Computed values

At the PET-OMat-S (machine-learned potential) level, a neutral Se antisite on the S site (Se_S) in ordered PbS₀.₅Se₀.₅ (R3̄m, #166) (supercell size: 28 atoms, reference: pure elements) shows an energy of formation of -0.01 eV. At the PET-MAD-S 1.6 (machine-learned potential) level, a neutral C antisite on the Si site (C_Si) (3-fold site) in Ge₅Si₂C₅ (Pm, #6) (supercell size: 24 atoms, reference: pure elements) shows an energy of formation of 3.83 eV. According to DFT (LDA), a neutral Te monovacancy (V_Te) (next to 3 Ga and 3 Ge) in Ge₂SbGaTe₅ (P3m1, #156) (supercell size: 36 atoms, reference: pure elements) (remark: doubtful: it includes the strain energy of another functional's geometry) has an energy of formation of 1.29 eV. According to MACE-MPA-0 (machine-learned potential), a neutral O monovacancy (V_O) (site 1 of 3) in theta-alumina (30-atom supercell, O-rich conditions) has an energy of formation of 7.46 eV. At the rVV10 level, a neutral O vacancy (next to 2 Si and 1 Sn) in SnSi3O8 (C2/m) (48-atom cell, from the pure elements) (remark: doubtful: it includes the strain energy of another functional's geometry) shows an energy of formation of 4.47 eV. At the vdW-DF-cx level, a neutral Sn monovacancy (V_Sn) in α-tin monoxide (O-rich chemical potentials, 32 atoms per supercell, biaxial ε∥ = +0.5% in (001)) (remark: doubtful: it includes the strain energy of another functional's geometry) shows an energy of formation of -0.06 eV. At the PET-OMat-S (machine-learned potential) level, a neutral P-on-As antisite (site 8 of 8) in As4P (Cm) (30-atom cell, P-rich) (remark: doubtful: it includes the strain energy of another functional's geometry) shows an energy of formation of 0.09 eV. According to PET-OMAD-S (machine-learned potential), a neutral S interstitial in K2Sb2HfS6 (P-3) (33-atom cell, from the pure elements) has an energy of formation of 0.77 eV. According to PBEsol+D3, a neutral Ge monovacancy (V_Ge) (site 2 of 3) in ordered Ge₁.₅Si₁.₅N₄ (Pm, #6) (supercell size: 28 atoms, reference: pure elements) (remark: doubtful: it includes the strain energy of another functional's geometry) has an energy of formation of 8.76 eV. At the DFT-PBEsol level, a neutral N monovacancy (V_N) (next to 1 Al and 3 Ga) in AlGaNAs (P3m1, #156) (supercell size: 32 atoms, reference: pure elements) shows an energy of formation of 2.68 eV. At the DFT-PBE level, a neutral Ga monovacancy (V_Ga) (site 2 of 3) in ordered Ga₁.₅Al₀.₅O₃ (Cm, #8) (supercell size: 40 atoms, reference: pure elements) shows an energy of formation of 8.94 eV. According to r2SCAN+D3(BJ), a neutral Zn vacancy (site 3 of 3) in HgZnSe2 (P3m1) (36-atom cell, from the pure elements) (remark: doubtful: it includes the strain energy of another functional's geometry) has an energy of formation of 3.23 eV. At the DFT-PBE level, a neutral Ge monovacancy (V_Ge) in GeSi₁₁ (P4̄m2, #115) (48-atom supercell, Si-rich conditions) shows an energy of formation of 3.54 eV. According to PET-OMat-S (machine-learned potential), a neutral Hf vacancy (site 2 of 2) in Hf2CuAl3 (Cm) (36-atom cell, from the pure elements) has an energy of formation of 2.54 eV. At the DFT-PBE level, a neutral Al monovacancy (V_Al) (site 3 of 4) in ordered Ga₀.₃₇₅Al₀.₆₂₅Sb (Cm, #8) (supercell size: 32 atoms, reference: pure elements) (remark: doubtful) shows an energy of formation of 2.19 eV. According to DFT-PBEsol, a neutral Ge vacancy in Ge3N4 (I-43d) (28-atom cell, Ge-rich) has an energy of formation of 8.20 eV. According to PET-OMat-S (machine-learned potential), a neutral Mo antisite on the W site (Mo_W) (site 1 of 2) in MoW₂NbSe₈ (Pmm2, #25) (supercell size: 24 atoms, reference: pure elements) (remark: doubtful: it includes the strain energy of another functional's geometry) has an energy of formation of -0.33 eV. According to optB88-vdW, a neutral Te monovacancy (V_Te) in SnGe₃Se₃Te (Pm, #6) (supercell size: 32 atoms, reference: pure elements) (remark: doubtful: it includes the strain energy of another functional's geometry) has an energy of formation of 1.89 eV. According to DFT-PBEsol, a neutral Cd vacancy (next to 3 S and 1 Se) in CdZnSSe (P3m1) (32-atom cell, from the pure elements) (remark: doubtful: it includes the strain energy of another functional's geometry) has an energy of formation of 3.70 eV. At the PBE+D3(BJ) level, a neutral S monovacancy (V_S) (site 2 of 5) in Cd₇S₅Te₂ (R3m, #160) (supercell size: 42 atoms, reference: pure elements) (remark: doubtful: it includes the strain energy of another functional's geometry) shows an energy of formation of 2.07 eV. According to DFT-PBEsol, a neutral Si monovacancy (V_Si) (site 4 of 5) in ordered Si₀.₅Ge₀.₅ (Imm2, #44) (30-atom supercell, Ge-rich conditions) has an energy of formation of 3.07 eV. At the DFT (LDA) level, a neutral Sn-on-Ge antisite (next to 4 Ge) in SnGe2 (P-3m1) (24-atom cell, Ge-rich) shows an energy of formation of -0.18 eV. At the DFT-PBEsol level, neutral H at an interstitial site (Hᵢ) in Hf₆C₅ (C2/m, #12) (33-atom supercell, C-rich conditions) shows an energy of formation of -0.88 eV. According to DFT-r2SCAN, a neutral Sn self-interstitial (Snᵢ) in α-PbO2-type tin dioxide (Pbcn, #60) (48-atom supercell, O-rich conditions) (remark: doubtful) has an energy of formation of 13.25 eV. According to WC, a neutral O vacancy in LiCrO2 (C2/m) (32-atom cell, from the pure elements) (remark: doubtful: it includes the strain energy of another functional's geometry) has an energy of formation of 5.10 eV. At the PET-OMat-S (machine-learned potential) level, a neutral Y vacancy in YCoGa5 (P4/mmm) (28-atom cell, from the pure elements) shows an energy of formation of 2.72 eV. At the SevenNet-l3i5 (machine-learned potential) level, a neutral Si vacancy (next to 5 Si, 1 Ti and 4 Zr) in ZrTiSi4 (P2/c) (36-atom cell, from the pure elements) shows an energy of formation of 1.65 eV. According to DFT-r2SCAN, a neutral Pb monovacancy (V_Pb) in Pb₃Y₅ (P6₃/mcm, #193) (32-atom supercell, Pb-rich conditions) has an energy of formation of 3.59 eV. According to rSCAN, a neutral Sr interstitial in rock-salt SrO (Fm-3m) (32-atom cell, Sr-rich) (remark: doubtful: it includes the strain energy of another functional's geometry) has an energy of formation of 7.15 eV. According to PET-OMat-S (machine-learned potential), a neutral Si monovacancy (V_Si) (site 9 of 13) in GeSi₁₃ (R3m, #160) (42-atom supercell, Si-rich conditions) has an energy of formation of 3.53 eV. At the DFT (LDA) level, a neutral Ge vacancy (site 4 of 4) in SnGe4SeTe4 (Cm) (30-atom cell, from the pure elements) shows an energy of formation of 0.54 eV. At the DFT-PBEsol level, a neutral Ga monovacancy (V_Ga) in ordered Ga₀.₅Al₀.₅P (P4̄m2, #115) (supercell size: 32 atoms, reference: pure elements) (remark: doubtful: it includes the strain energy of another functional's geometry) shows an energy of formation of 4.72 eV.